First-principles data

DFT-HSE06 predicts that Si occupying one C site near the interface between (112̄0)-oriented 4H-SiC and its SiO₂ overlayer (4H-SiC side of interface 1, depth 2.0 Å, site with 4 Si neighbors) (remark: one site in one model; one charge is only metastable; includes a wider rearrangement of the stack; this method missed its lab check) has a transition level above valence band of 4H-SiC (0/-1) of 3.26 eV, a transition level below conduction band of 4H-SiC (0/-1) of -0.12 eV, a transition level above valence band of amorphous SiO2 (0/-1) of 5.66 eV, a transition level below conduction band of amorphous SiO2 (0/-1) of 1.82 eV, a transition level above valence band of 4H-SiC (-1/-2) of 3.45 eV and a transition level below conduction band of 4H-SiC (-1/-2) of -0.32 eV.

DFT-r2SCAN predicts that the In_Zn–Vac_Se center in zinc-blende ZnSe (No. 216) (charge +1, atom: Zn with 3 Se at 2.38 to 2.39 Å, 2.8 Å from the defect) has a Bader charge of Zn (ground state) of 0.75 e and a change in the Bader charge of Zn (from the perfect crystal) of -0.05 e.

rev-vdW-DF2//r2SCAN+rVV10 gives the reaction O-ZnMe* + H → O-Zn(CH2)* + H2 (hydrogen abstraction by a radical; following O-H* + ZnMe2 → O-ZnMe* + CH4; the grafted Zn is bonded to one O of the surface) on low-cristobalite SiO₂(101) with 4.9 single silanol groups per square nanometre (1.63 nm² slab cell) (remark: not checked against measurements) an adsorption energy before reaction (negative if bound) of -0.08 eV, a reaction energy (from the separated reactants to the separated products) of -0.13 eV, a reaction energy (from the separated reactants to the adsorbed products, before desorption) of -0.22 eV and a desorption energy of the gaseous product of 0.08 eV.

LAK on r2SCAN geometries gives an O atom (bonded to 3 Ga at 1.86 to 1.96 Å) in amorphous Ga2O3 (defect-free, quenched sample 7) (remark: such values missed their lab check; a learned potential made the glass) a quadrupole coupling C_Q of ¹⁷O of 4.79 MHz.

r2SCAN on HSE06 geometries gives F on O's site next to Sc on Hf's site in HfO2 (Pca21) (charge -1, spin 1/2, on the O site with 3 Hf at a mean 2.10 Å, about C1 symmetry, nucleus: Hf with 6 O at 2.06 to 2.34 Å and 1 F at 2.32 Å, with the most spin) (remark: hardly checked against measurements for such a metal; this charge is never the stable one; the electron may be partly the host's own; the orbital term is left out, and may be large; the isotropic part lacks core polarization) an isotropic ¹⁷⁷Hf hyperfine coupling a of -2.30 MHz and an axial ¹⁷⁷Hf hyperfine coupling b (A∥ = a + 2b) of 4.69 MHz.

DD-PBE0 on HSE06 geometries gives the Au_Si–Crᵢ center in diamond cubic Si (No. 227) (charge +1, spin 1, about C3v symmetry, nucleus: Si with 4 Si at 2.34 to 2.35 Å, 4.82 Å from the atom with the most spin, mean of 3 alike) (remark: may be spin-contaminated; the isotropic part lacks core polarization) an isotropic ²⁹Si hyperfine coupling a of -9.70 MHz and an axial ²⁹Si hyperfine coupling b (A∥ = a + 2b) of 0.70 MHz.

ωB97M-V//ωB97X-D3(BJ) predicts that gaseous MoHCpCl2 has a ground-state spin multiplicity of 3.

DFT-HSE06 predicts that Pd on Al's site in α-Al2O3 (R-3c) (charge -1, spin 1, about C3 symmetry, nucleus: Al with 6 O at 1.89 to 1.95 Å, 2.68 Å from the atom with the most spin) (remark: the isotropic part lacks core polarization) has an isotropic ²⁷Al hyperfine coupling a of -3.10 MHz and an axial ²⁷Al hyperfine coupling b (A∥ = a + 2b) of 0.71 MHz.

transition-state theory with Eckart tunneling on PW6B95-D3(BJ)//ωB97X-D3(BJ) gives the gas-phase reaction Ir(acac)(cod) + SiH₂Cl₂ = Ir(SiHCl₂)(cod) + acacH (Hacac: acetylacetone (enol), acac: acetylacetonate, cod: 1,5-cyclooctadiene) (remark: not checked against measurements) a log10 of the rate constant in cm³ molecule⁻¹ s⁻¹ (100 °C, high-pressure limit) of -21.1, a log10 of the rate constant in cm³ molecule⁻¹ s⁻¹ (200 °C, high-pressure limit) of -19.6, a log10 of the rate constant in cm³ molecule⁻¹ s⁻¹ (300 °C, high-pressure limit) of -18.8 and a log10 of the rate constant in cm³ molecule⁻¹ s⁻¹ (400 °C, high-pressure limit) of -18.2.

harmonic transition-state theory on rev-vdW-DF2 predicts that the reaction Ni(Cp)* → Ni(cyclo[CCHCHCHCH])* + H* on Si-terminated NiSi2(111) precovered with 15.6 Ni per nm² (simulation cell of 1.15 nm² in the surface plane) (remark: this method missed its lab check on clean surfaces' barriers) has a log10 of the forward rate constant in s⁻¹ (200 °C) of 4.3, a log10 of the forward rate constant in s⁻¹ (300 °C) of 5.8, a log10 of the forward rate constant in s⁻¹ (400 °C) of 6.8 and a log10 of the backward rate constant in s⁻¹ (300 °C, per site at unit coverages) of 12.2.

DFT-r2SCAN gives an O atom (bonded to 2 In and 2 Zn; 3.00 Å from the defect) at an O vacancy holding one H (charge -1; as H on metal; the missing O was bonded to 1 In, 1 Ga and 1 Zn; nearest metals Zn at 1.7 Å, Ga at 1.7 Å, In at 2.3 Å, In at 2.8 Å and Zn at 3.2 Å) in amorphous oxide with a metal composition of In:Ga:Zn = 2:1:3 (remark: not checked against measurements; a learned potential made the glass; it may ionize in a larger cell; metals trap two of the electrons, and in HSE06 such forms are almost never as stable as charge +1; without the cell's charged background, about 0.2 eV higher per unit of positive charge; with the core hole its sign may differ) an initial-state O 1s binding-energy shift (relative to its element's mean in the defect-free film) of -0.24 eV and an initial-state O 1s binding-energy shift (relative to the same atom without the defect) of -0.20 eV.

DFT-r2SCAN predicts that a Ga atom (bonded to 5 O; 3.30 Å from the defect) at an O vacancy holding one H (charge -1; as H on metal; the missing O was bonded to 3 Ga; nearest metals Ga at 1.8 Å, Ga at 1.8 Å, Ga at 2.0 Å, Ga at 3.3 Å and Ga at 3.6 Å) in amorphous In-Ga oxide (In:Ga = 1:5) (remark: not checked against measurements; a learned potential made the glass; metals trap two of the electrons, and in HSE06 such forms are almost never as stable as charge +1; without the cell's charged background, about 0.2 eV higher per unit of positive charge; with the core hole its sign may differ) has an initial-state Ga 1s binding-energy shift (relative to its element's mean in the defect-free film) of 0.15 eV and an initial-state Ga 1s binding-energy shift (relative to the same atom without the defect) of -0.04 eV.

DFT-r2SCAN predicts that an O atom (bonded to 3 In and 1 Ga; 3.79 Å from the defect) at an O vacancy with one H 3.1 Å away (charge -1; as H on metal; the missing O was bonded to 4 In; the metals nearest to the vacant site are In at 1.7 Å, In at 1.9 Å, In at 2.2 Å, In at 3.1 Å and In at 3.7 Å) in amorphous oxide with a metal composition of In:Ga:Zn = 10:1:1 (remark: not checked against measurements; a learned potential made the glass; it may ionize in a larger cell; metals trap two of the electrons, and in HSE06 such forms are almost never as stable as charge +1; without the cell's charged background, about 0.2 eV higher per unit of positive charge; with the core hole its sign may differ) has an initial-state O 1s binding-energy shift (relative to its element's mean in the defect-free film) of 0.02 eV and an initial-state O 1s binding-energy shift (relative to the same atom without the defect) of -0.15 eV.

DD-PBE0 on HSE06 geometries predicts that O on N's site next to Si on Al's site in wurtzite AlN (P63mc) (charge +1, spin 1/2, about Cs symmetry, nucleus: Al with 4 N at 1.87 to 1.92 Å, 3.02 Å from the atom with the most spin, mean of 2 alike) (remark: this charge is never the stable one; the isotropic part lacks core polarization) has an isotropic ²⁷Al hyperfine coupling a of 30.5 MHz and an axial ²⁷Al hyperfine coupling b (A∥ = a + 2b) of 1.76 MHz.

PBE0-D3(BJ)//ωB97X-D3(BJ) predicts that the metathesis reaction SiH₃OCH₃ + AlH₃ → SiH₄ + AlH₂(CH₃O) in the gas phase (remark: not checked against measurements) has a reaction enthalpy at 298 K of -54.6 kJ/mol.

ωB97M-V/SMD//B3LYP-D4 predicts that In-O cleavage by HF(aq) in a model of In silicate (cluster: [In(OH)₃-OSi(OH)₃]⁻) (pathway with the entering group first bound to the metal, at 1 M etchant with 3 more explicit waters) (remark: this method missed its lab check; includes the metal's uptake of water; the metal may hold too few waters; forms with a further bridge, which can be much lower, were left out) has a Gibbs energy of the product complex relative to the separated reactants (25 °C) of -26.2 kJ/mol.